Computed values

[LAK] SrAl2C2 (P-3m1), biaxially strained by -1% in the (0001) plane: energy relative to the unstrained cell = 2.891 meV/atom, mean in-plane stress, positive in tension = -3.190 GPa
[MACE-MPA-0+D3(BJ) (machine-learned potential)] rhombohedral Al4C3, +1.8% [0001]/[11-20] shear strain: energy relative to the unstrained cell = 1.069 meV/atom, shear stress = 1.668 GPa